Sr$_{2}$CuAuO$_{4}$ (space group P4/mmm, tetragonal) by MACE-MPA-0 (machine-learned potential) → shear modulus (Hill average) 22.58 GPa, Young's modulus (Hill average) 61.52 GPa, elastic constant C11 158.4 GPa, elastic constant C12 44.59 GPa, elastic constant C13 45.10 GPa, elastic constant C33 98.26 GPa
YAgSn (space group P-6m2) by PET-OMAD-S (machine-learned potential) → shear modulus (Hill average) 39.27 GPa, Young's modulus (Hill average) 99.75 GPa, elastic constant C11 141.7 GPa, elastic constant C12 66.09 GPa, elastic constant C13 44.86 GPa, elastic constant C33 85.66 GPa
La$_{3}$LuS$_{6}$ (space group P3m1, trigonal) by PET-OMAD-S+D3(BJ) (machine-learned potential) (remark: doubtful: it relaxed to a cell whose proportions differ from the given one's by over 8%) → shear modulus (Hill average) 18.32 GPa, Young's modulus (Hill average) 50.11 GPa, elastic constant C11 98.40 GPa, elastic constant C12 54.97 GPa, elastic constant C13 56.18 GPa, elastic constant C33 61.53 GPa
Ti$_{2}$Ru$_{3}$Ga (space group P4/mmm, tetragonal) by MACE-MPA-0 (machine-learned potential) → shear modulus (Hill average) 112.2 GPa, Young's modulus (Hill average) 287.9 GPa, elastic constant C11 406.4 GPa, elastic constant C12 141.4 GPa, elastic constant C13 120.3 GPa, elastic constant C33 409.0 GPa